MS-PBEl run on B7N5P2 [No. 160] finished: density of states within about 0.4 eV of the Fermi level = 0.051 states/eV per atom
PBEsol run on Hf6Zn5CoN2 [No. 8], dopants close together (remark: doubtful: the average over energy may be far from the value at the Fermi level itself, and can even change the other way) finished: density of states within about 0.4 eV of the Fermi level = 0.590 states/eV per atom